{"formula": "SnGe4C(010) surface", "sg": "Cm", "case": "7.6 Å thick film", "xc": "optB86b-vdW", "remark": "doubtful: it includes the strain energy of another functional's geometry", "specific surface energy [J m⁻²]": 0.89}
{"formula": "AlCoLa(001) surface", "sg": "P2_1/c", "case": "10.1 Å thick film", "xc": "SCAN+rVV10", "remark": "doubtful: it includes the strain energy of another functional's geometry", "specific surface energy [J m⁻²]": 1.48}
{"formula": "LaAuZnAs2", "sg": "P3m1", "case": "(11-20) surface, 4.3 Å film", "xc": "vdW-DF3-opt1", "remark": "doubtful: it includes the strain energy of another functional's geometry", "specific surface energy [J m⁻²]": 0.72}
{"formula": "Ga5InN6(100) surface", "sg": "C2", "case": "4.9 Å thick film", "xc": "r²SCAN", "specific surface energy [J m⁻²]": 1.97}
{"formula": "CoNb(010) surface", "sg": "Pnma", "case": "5.9 Å thick film", "xc": "r²SCAN", "specific surface energy [J m⁻²]": 2.71}
{"formula": "BiHf4AsP2(11-20) surface", "sg": "P-6m2", "case": "5.6 Å thick film", "xc": "r²SCAN", "specific surface energy [J m⁻²]": 1.59}
{"formula": "FrVTe2", "sg": "C2/c", "case": "(001) surface, 5.6 Å film", "xc": "r2SCAN+D3(BJ)", "remark": "doubtful: it includes the strain energy of another functional's geometry", "specific surface energy [J m⁻²]": 0.43}
{"formula": "MoSi2-type Ti2Pd", "sg": "I4/mmm", "case": "(101) surface, 11.8 Å film", "xc": "r2SCAN+SOC", "remark": "doubtful: it includes the strain energy of another functional's geometry", "specific surface energy [J m⁻²]": 2.21}
{"formula": "SrAgCu", "sg": "P-6m2", "case": "(11-20) surface, 11.2 Å film", "xc": "r²SCAN", "specific surface energy [J m⁻²]": 0.83}
{"formula": "GaTi2N(11-20) surface", "sg": "R3m", "case": "8.9 Å thick film", "xc": "GGA-PBEsol", "specific surface energy [J m⁻²]": 2.36}
{"formula": "AlInAu3(010) surface", "sg": "P2_1/m", "case": "4.3 Å thick film", "xc": "GGA-PBEsol", "specific surface energy [J m⁻²]": 0.92}
{"formula": "Zn2Hg2CdS5(11-20) surface", "sg": "R3m", "case": "8.0 Å thick film", "xc": "PET-OMat-S (machine-learned potential)", "specific surface energy [J m⁻²]": 0.20}
{"formula": "ZnAgPdCa(11-20) surface", "sg": "R3m", "case": "8.8 Å thick film", "xc": "r2SCAN+SOC", "specific surface energy [J m⁻²]": 0.98}
{"formula": "ReCsF6(11-20) surface", "sg": "R-3", "case": "4.0 Å thick film", "xc": "SevenNet-l3i5+D3(BJ) (machine-learned potential)", "specific surface energy [J m⁻²]": 0.20}
{"formula": "Sr3Pt4Ge2", "sg": "C2/m", "case": "(110) surface, 7.9 Å film", "xc": "HSE", "remark": "doubtful: it includes the strain energy of another functional's geometry", "specific surface energy [J m⁻²]": 0.90}
{"formula": "Al5NP3As(010) surface", "sg": "Imm2", "case": "3.8 Å thick film", "xc": "HSE", "remark": "doubtful: it includes the strain energy of another functional's geometry", "specific surface energy [J m⁻²]": 0.74}